Computed values

interstitial H in amorphous InGaZnO4 of low density (5.53 g/cm³) by DFT-HSE06 (remark: a learned potential made the glass; not checked against measurements; the RPA puts such levels lower in energy; some of its traps are shallow in r2SCAN, and may ionise in a larger cell) → standard deviation over sites of the transition level (+1/-1) 0.19 eV, standard deviation over sites of the transition level (+1/-1, after any downhill hop at each charge) 0.21 eV
θ-Al2O3, vacancy–vacancy complex (V_Al–V_O), charge state -2, S = 1/2, at the Al site coordinated by 4 O (average distance 1.77 Å) and the O site coordinated by 3 Al (average distance 1.83 Å), approximately Cs symmetry by DFT-HSE06 → net spin on all the Al atoms 0.65 electrons, net spin on all the O atoms 0.35 electrons
one Co atom on a free-standing pristine MoSe2 monolayer with the trigonal prismatic 1H structure by HSE06+rVV10 on r²SCAN+rVV10 geometries (remark: not checked against measurements) → barrier to pass through the sheet from where it lands 0.61 eV
surface step AlH(acac)* → AlH* + acac* on the Co(0001) surface, acac: acetylacetonate by RPBE//rev-vdW-DF2 (remark: this method puts whole depositions too far uphill) → reaction energy (each species adsorbed separately) 2.30 eV
non-crystalline Ga2O3, Ga atom (bonded to 5 O; to 6 O without the defect; 3.57 Å from the defect) at interstitial H (charge -1; as H on metal; nearest metals Ga at 1.6 Å, Ga at 1.9 Å, Ga at 2.8 Å, Ga at 2.9 Å and Ga at 2.9 Å) by DFT-r2SCAN (remark: not checked against measurements; a learned potential made the glass; usually not the lowest form at this charge; without the cell's charged background, about 0.2 eV higher per unit of positive charge; with the core hole its sign may differ) → initial-state Ga 1s binding-energy shift (relative to its element's mean in the defect-free film) -0.51 eV, initial-state Ga 1s binding-energy shift (relative to the same atom without the defect) -0.02 eV
gaseous RuEt, name: ethylruthenium by ωB97M-V//ωB97X-D3(BJ) (remark: not checked against measurements; a species has a lower, rearranged form; spin-contaminated) → vertical electron affinity 0.66 eV, adiabatic electron affinity 0.68 eV
MoSi2 [I4/mmm], C11b lattice, tensile axis [001], 8 GPa isotropic pressure maintained, all other σij relaxed, σ and ε taken from the pressurized state by DFT-r2SCAN (remark: past the first instability in r2SCAN) → strain enthalpy (at 12.5% tensile strain) 242.8 meV/atom, strain enthalpy (at 15% tensile strain) 323.3 meV/atom, strain enthalpy (at 17.5% tensile strain) 407.3 meV/atom, strain enthalpy (at 20% tensile strain) 492.4 meV/atom, strain enthalpy (at 22.5% tensile strain) 576.5 meV/atom, strain enthalpy (at 25% tensile strain) 657.9 meV/atom
monoclinic (P21/c) ZrO2 with Gd on 6.25% and Ge on 3.12% of cation sites and compensating vacancies on 1.56% of O sites, no applied stress, one SQS realization with cell contents Zr29Gd2GeO63 by r²SCAN+rVV10 (remark: not checked against measurements) → Hill bulk modulus 167 GPa, Hill shear modulus 84 GPa
C [Fd-3m], N on C's site next to a vacancy of C, charge -2, spin 1/2, about Cs symmetry, nucleus: C with 4 C at 1.54 to 1.56 Å, 2.46 Å from the atom with the most spin, mean of 2 alike by DFT-HSE06 → isotropic ¹³C hyperfine coupling a 25.8 MHz, axial ¹³C hyperfine coupling b (A∥ = a + 2b) 3.05 MHz, net spin on the atom (in its Voronoi cell) 0.025 electrons, net s spin on the atom (in its PAW sphere) 0.004 electrons, net p spin on the atom (in its PAW sphere) 0.014 electrons
amorphous mixed oxide of indium, gallium and zinc in the atomic proportions 3:2:1, Ga atom (neighbours O at 1.83, 1.84, 1.86 and 1.88 Å; nearest metal Zn at 2.88 Å), defect-free, melt-quenched sample 1 by LAK ΔSCF on r²SCAN geometries (remark: not checked against measurements; a learned potential made the glass) → core-level Ga 2p binding-energy shift (relative to its element's mean in the defect-free film) 0.06 eV
monoclinic ZrO2, substitutional silicon impurity at the zirconium site (Si_Zr), charge state -1, total spin 1/2, approximate point group C1 by PBEsol on HSE06 geometries → net spin on all the O atoms 0.35 electrons, net spin on all the Si atoms 0.56 electrons, net spin on all the Zr atoms 0.09 electrons
a vacancy of S in free-standing monolayer PdS2 (pentagonal) by dielectric-dependent range-separated hybrid r²SCAN (remark: such values missed their lab check) → transition level above valence band (-1/-2) 2.90 eV, transition level below conduction band (-1/-2) -0.14 eV, transition level relative to the vacuum level (-1/-2) -3.63 eV